Calculated properties

When a free-standing 0.96 nm diameter [111] nanowire of Os-Al compound OsAl (Pm-3m, cubic) (periodic Al14Os14 cell of 28 atoms, current parallel to the wire, at 300 K) is calculated with DFT-r2SCAN (remark: not checked against measurements; magnetic here, unlike the bulk, perhaps spuriously; functionals differ widely on its moments), the ballistic conductance is 6.12 G₀, the ballistic conductance per cross-sectional area is 0.653 ×10¹⁵ S/m², the ratio to the bulk's ballistic conductance per area is 0.474, the ratio to the bulk's conductivity (at the same constant relaxation time) is 0.173 and the share of the ballistic conductance in the majority spin channel is 43 %. When a free-standing 0.92 nm diameter [001] nanowire of hafnium silicide (HfSi2) (Cmcm, orthorhombic) (periodic Hf5Si10 cell of 15 atoms, current parallel to the wire, at 300 K) is calculated with DFT-r2SCAN (remark: not checked against measurements; partly reconstructed from the ideal cut; magnetic here, unlike the bulk, perhaps spuriously; very sensitive to the Fermi level), the ballistic conductance is 1.74 G₀, the ballistic conductance per cross-sectional area is 0.202 ×10¹⁵ S/m², the ratio to the bulk's ballistic conductance per area is 0.484, the ratio to the bulk's conductivity (at the same constant relaxation time) is 0.247 and the share of the ballistic conductance in the majority spin channel is 41 %. When a free-standing 1.14 nm diameter [110] nanowire of Pt-Al compound PtAl2 (Fm-3m, cubic) (periodic Al16Pt9 cell of 25 atoms, current parallel to the wire, at 300 K) is calculated with PBEsol + non-self-consistent spin-orbit coupling on rescaled r²SCAN geometries (remark: not checked against measurements), the ballistic conductance is 5.04 G₀, the ballistic conductance per cross-sectional area is 0.381 ×10¹⁵ S/m², the ratio to the bulk's ballistic conductance per area is 0.445 and the ratio to the bulk's conductivity (at the same constant relaxation time) is 0.244. When a free-standing 0.44 nm diameter [0001] nanowire of Ti (P6_3/mmc, hexagonal) (4 atoms per unit cell, T = 300 K, transport along the wire axis) is calculated with RPBE on rescaled r²SCAN geometries (remark: not checked against measurements; a lower magnetic state may have been missed; another spin state competes), the ballistic conductance (Fermi level shifted by -0.2 eV) is 2.71 G₀, the ballistic conductance (Fermi level shifted by -0.1 eV) is 1.30 G₀, the ballistic conductance (Fermi level shifted by +0.1 eV) is 1.36 G₀ and the ballistic conductance (Fermi level shifted by +0.2 eV) is 0.758 G₀.